Simulation summary

La2MgGeO6 (Cc) | HSE06 | computed bandgap energy 5.3 eV
Li25PdTe13 (Pmmm) | r2SCAN | K<sub>0</sub> 28 GPa
Ti<sub>4</sub>In<sub>3</sub>B<sub>2</sub> (Pm, No. 6) | r2SCAN | largest local moment 1.08 μB
Fe<sub>2</sub>Nb<sub>4</sub>O<sub>13</sub> (P-1, No. 2) | r2SCAN+U+rVV10 | calculated density 5.37 g cm⁻³
GaTi<sub>2</sub>SiN<sub>5</sub> (C222<sub>1</sub>, No. 20) | r2SCAN | computed bandgap energy 0.0 eV
TiNbFe<sub>4</sub>Sn<sub>2</sub> (P4/mmm, No. 123), double counting: fixed, bands: r2scan, kelvin: 600 | r2SCAN+DMFT at 600 K with a fixed double counting | minimum of the magnetic-ion character at the VBM and at the CBM (DMFT, 0 if gapless or if the gap is set by a wide band) 0.00 %
Na<sub>3</sub>Fe<sub>2</sub>IrAs<sub>3</sub> (Pmmn, No. 59), double counting: fixed, bands: r2scan, kelvin: 600 | r2SCAN+DMFT at 600 K with a fixed double counting | minimum of the magnetic-ion character at the VBM and at the CBM (DMFT, 0 if gapless or if the gap is set by a wide band) 0.00 %
LaTa<sub>5</sub>N<sub>4</sub> (C2/m, No. 12) | r2SCAN | E<sub>f</sub> -1.2 eV/atom